First-principles data

1. cubic Y2O3, O_i center, C1-symmetric defect with net charge +2: r2SCAN average distance between the defect O atom and 2 neighboring O atoms 1.469 angstrom, total spin moment m_spin 0 Bohr magnetons
2. ZB GaAs, Ta_Ga center, charge +1, spin 1/2, about D2d symmetry, nucleus: As with 3 Ga at 2.48 to 2.50 Å and 1 Ta at 2.50 Å, 2.5 Å from the atom with the most spin, mean of 4 alike: HSE06 (remark: the isotropic part lacks core polarization; in a test radical the isotropic part was over 25% off the all-electron value) ⁷⁵As hyperfine principal component A_1 (ordered by increasing magnitude) -40.9 MHz, ⁷⁵As principal hyperfine coupling constant of intermediate magnitude -42.6 MHz, arsenic-75 hyperfine tensor eigenvalue with the largest absolute value -52.8 MHz
3. amorphous InGaZnO4 (cooled at 3 K/ps), Ga atom (bonded to 4 O; 3.40 Å from the defect) at an O vacancy holding one H (charge -1; as H on metal; the missing O was bonded to 1 In, 1 Ga and 2 Zn; nearest metals Zn at 1.3 Å, Ga at 1.9 Å, Zn at 1.9 Å, In at 2.6 Å and Ga at 3.2 Å): r2SCAN (remark: such values missed their lab check; a learned potential made the glass; it may ionize in a larger cell; metals trap two of the electrons, and in HSE06 such forms are almost never as stable as charge +1) nuclear quadrupole coupling constant C_Q of ⁷¹Ga 10.8 MHz, quadrupole asymmetry parameter η 0.68
4. zirconium-doped wurtzite ZnO (4.17% of the cation sites) with 4.17% compensating cation vacancies, fully relaxed, single Zn44Zr2O48 SQS: r²SCAN+rVV10 V per cation 23.46 Å^3, c/a 1.582, mean wurtzite u value 0.3877
5. homogeneous gas reaction in which SiH2(CH3)2 and BH3 swap ligands to yield SiH3CH3 and BH2CH3: transition-state theory with Eckart tunneling on ωB97M-V//ωB97X-D3(BJ) (remark: not checked against measurements) log10(k_∞/cm³ molecule⁻¹ s⁻¹) at 100 °C -20.9, log10(k_∞/cm³ molecule⁻¹ s⁻¹) at 200 °C -19.3, log10(k_∞/cm³ molecule⁻¹ s⁻¹) at 300 °C -18.3, log10(k_∞/cm³ molecule⁻¹ s⁻¹) at 400 °C -17.5
6. RuCp2 adsorbed on hydroxylated monoclinic ZrO2(-111), with 2.3 terminal OH, 2.3 bridging OH and 2.3 H2O per nm², coverage 0.75 × 10¹⁴ cm⁻², molecular state: ωB97M-V//r²SCAN+rVV10 (remark: not checked against measurements) adsorption energy, defined as E(adsorbate/surface) − E(surface) − E(free adsorbate) -0.86 eV
7. Ta(NMe2)5 adsorbed on bare Ti(0001), coverage 0.84 per nm², intact: vdW-DF2 (remark: the same calculation in r2SCAN+rVV10 missed its lab check; partly dissociated, with a bond stretched by over 18%; at best metastable, as a reacted form is lower in r2SCAN+rVV10) adsorption energy, defined as E(adsorbate/surface) − E(surface) − E(free adsorbate) -0.87 eV
8. bare Ir(111), band of the symmetric Si-F stretch of F bonded to Si (one mode per cell) at the reacting site before the step F* + SiF3* → SiF4 (earlier: SiF4 dissociates at its bond to F), 1.0 nm² cell: rev-vdW-DF2 (remark: not checked against measurements) IR intensity per cell with the field normal to the surface 81 km/mol
9. Ia-3 In2O3 containing 1.9×10²¹ P atoms/cm³ in place of 6.25% of the In atoms, neutral dopant in a periodic supercell, site coordinated by 6 O, undoped r2SCAN lattice parameters, site symmetry 2, without SOC: TASK on r²SCAN geometries (remark: not checked against measurements; the host is distorted throughout the cell) height of the Fermi level above the conduction band bottom in the undoped crystal with the same free-electron density and a uniform neutralising background 2.258 eV
10. a-Ga-Zn-O (cation ratio Ga:Zn = 1:5), Zn atom (bonded to 4 O; 3.45 Å from the defect) at interstitial H (charge -1; as H on metal; nearest metals Zn at 1.7 Å, Zn at 1.7 Å, Zn at 2.2 Å, Zn at 2.8 Å and Zn at 3.4 Å): r2SCAN (remark: such values missed their lab check; a learned potential made the glass; usually not the lowest form at this charge; the sign means little, as η is near 1) nuclear quadrupole coupling constant C_Q of ⁶⁷Zn 16.2 MHz, quadrupole asymmetry parameter η 0.95
11. (101)-oriented alpha-cristobalite SiO2 with 4.9 Q3 Si-OH surface sites per nm², band of the O-H stretch of weakly hydrogen-bonded OH bonded to Si (the lower in wavenumber of 2 such; 3 modes per cell) at the reacting site before the step O-SiMe3* + BCl3 → O-BCl2* + SiMe3Cl (earlier: SiMe3(NMe2) binds at O-H and loses NMe2 as HNMe2), cell area 1.6 nm²: rev-vdW-DF2 (remark: such values missed their lab check in r2SCAN+rVV10) intensity-weighted band centre (harmonic) 3536 1/cm
12. hexagonal BN, N_B–Al_B complex, at the measured lattice, charge -1, spin 1/2, about C1 symmetry, nucleus: N with 2 B at 1.41 to 1.42 Å and 1 Al at 1.80 Å, 3.6 Å from the atom with the most spin: HSE06 (remark: this charge is never the stable one; a lower, rearranged state exists) local p-channel spin population (PAW-sphere projection) 0.005 electrons
13. BiSbTe3 in P2/m, Sn_Bi center, alloy with ordered site occupancies, growth conditions best suited to forming the defect, μ_Sn − μ_Sn(elemental) = -0.58 eV, μ_Bi − μ_Bi(elemental) = -0.67 eV: r²SCAN+rVV10 with HSE06 band edges (remark: an unsure finite-size correction; not checked against measurements) defect formation energy at the valence band maximum (q = -1) 0.22 eV, formation energy with the Fermi level at midgap -0.08 eV
14. Sc-doped tetragonal (P42/nmc) HfO2 with Sc on 6.25% of cation sites and compensating vacancies on 1.56% of O sites, on a (111) polar-phase template at +1% epitaxial strain, in its own energetically favored orientation, one Hf30Sc2O63 quasirandom configuration: PBEsol (remark: the same calculation in r2SCAN+rVV10 missed its lab check; the tetragonal cell is distorted, and is tetragonal only on average) total energy difference with respect to the Pca2_1 ferroelectric film 37.3 meV per formula unit
15. gaseous Ag2(C10H19N2)2 in the saturated vapor over solid Ag2(C10H19N2)2 (C10H19N2 has SMILES CC(C)(C)N=C1CCC(C)(C)[N-]1), molecular crystal, SG P21/c, 2 f.u./primitive cell: PBE0-D4//rev-vdW-DF2 (remark: the same calculation in rev-vdW-DF2 missed its lab check on differences between like compounds; melting and decomposition are ignored; this method overstates metal-organics' vapor pressures, on average over tenfold; a very soft mode may overstate the entropy and pressure) vapor mole fraction y_i at P_sat = 1 Torr 1
16. the transition state in the aqueous cleavage of the Al-N bond of AlF2(H2O)-NHAl(OH)2(H2O) (a cluster model of AlN) by water, 3 further explicit waters, in pure water, hydrolysis; at this point: Al-N breaks: B3LYP-D4/C-PCM d(Al–N) for the bond to the leaving group 3.000 angstrom, abs(ν_imag) 89 1/cm
17. β-Ga2O3 in C2/m, vanadium (V, which isn't a vacancy) on Ga's site, charge +1, spin 1/2, on the Ga site with 6 O at a mean 2.00 Å, about Cs symmetry: HSE06 total spin-up minus spin-down population of the Ga atoms 0.02 electrons, total spin-up minus spin-down population of the O atoms -0.01 electrons, total spin-up minus spin-down population of the V atoms 0.99 electrons
18. an O vacancy with added N near the interface of amorphous SiO2 on amorphous InGaZnO4, 3.1 Å into the amorphous InGaZnO4 from interface 2: HSE06 (remark: one site in one model) net spin moment, q = +1 0.00 Bohr magnetons, d_min of the N atom (bond to O, q = +1) 1.528 angstrom, intrinsic atomic orbital (IAO) partial charge of N in charge state +1 -0.74 e
19. an adatom of Cl on the Se face on free-standing monolayer WSSe (Janus 2H): r²SCAN+rVV10 + spin-orbit coupling (remark: such values missed their lab check) acceptor ionization energy (0/-) 0.38 eV, (0/-) CTL below the CBM 1.20 eV, charge-state transition energy E(0/-1) on the absolute vacuum scale -5.04 eV
20. tetragonal HfO2, Ca_Hf center: HSE06 (remark: the host's gap may be too narrow) (0/2-) CTL above the VBM 1.57 eV, (0/2-) CTL below the CBM 4.77 eV
21. gaseous InH2(OMe), name: dihydrido(methoxo)indium: binary-encounter-Bethe (BEB) theory on G0W0 levels//ωB97X-D3(BJ) (remark: this method missed its lab check) peak electron-impact TICS 10.2 Å²
22. reaction Al(CH3)2Cl* → Al(CH3)2* + Cl* on Al-terminated γ-TiAl(110) precovered with 17.5 Al per nm², surface cell area 1.37 nm²: harmonic transition-state theory on rev-vdW-DF2 (remark: this method missed its lab check on clean surfaces' barriers; may be too fast, as any rise to the separated fragments isn't counted) base-10 logarithm of the reactive sticking coefficient at 300 °C 0.0
23. amorphous In-Zn oxide (In:Zn = 1:1), O atom (of those within 4 Å) whose 1s level changes most at an O vacancy holding one H (charge +1): HSE06 on r²SCAN geometries (remark: such values missed their lab check; a learned potential made the glass; some sites aren't minima in HSE06; some sites include a lasting rearrangement of the glass) ¹⁷O NMR quadrupolar coupling magnitude abs(C_Q), averaged over the 3 sites with 1 O–In and 3 O–Zn bonds each 2.76 MHz
24. amorphous In-Ga-Zn-O (In:Ga:Zn = 2:3:1), O atom (bonded to 2 In, 1 Ga and 1 Zn; 3.61 Å from the defect) at an O vacancy with one H 4.2 Å away (charge -1; as H on metal; the missing O was bonded to 2 In and 2 Ga; the metals nearest to the vacant site are In at 1.6 Å, Zn at 1.8 Å, Ga at 1.9 Å, Ga at 3.1 Å and Ga at 3.6 Å): r2SCAN (remark: not checked against measurements; a learned potential made the glass; it may ionize in a larger cell; metals trap two of the electrons, and in HSE06 such forms are almost never as stable as charge +1; without the cell's charged background, about 0.2 eV higher per unit of positive charge; with the core hole its sign may differ) O 1s BE shift (initial state only) vs. mean O BE of the defect-free film -0.49 eV, O 1s BE shift (initial state only, same atom, defective minus pristine) 0.12 eV